r²SCAN+rVV10 run on (101)-oriented alpha-cristobalite SiO2 with a silanol number of 4.9 OH/nm2 (all single silanols), reaction Mg-O-H* + GaMe3 → Mg-O-GaMe2* + CH4 (next cycle's ligand exchange; following O-H* + MgCp2 → O-Mg(C5H5)* + CpH and then O-Mg(C5H5)* + H2O → O-Mg(OH)* + CpH; the grafted Mg is bonded to two O and one OH of the surface), calculated in a cell of 1.63 square nanometers (remark: the starting surface has a lower form) finished: length of the new Ga-O bond in the product = 1.80 Å